First-principles data

PBE+D3(BJ) gives Sb4S3Se3 (Pm) (-1.2% biaxial strain in the (001) plane) a lattice constant a of 11.00 Å, a lattice constant b of 3.868 Å, a lattice constant c of 11.54 Å, a density of 5.550 g/cm³, a mean distance to the nearest neighbour of 2.615 Å and a shortest distance from Sb to its first shell of neighbours of 2.506 Å.